Computed values

| compound | symmetry | functional | spin moment of La [μB] | spin moment of Ru [μB] |
|---|---|---|---|---|
| C15 LaRu2 | Fd-3m | B3LYP | 0.07 | 0.94 |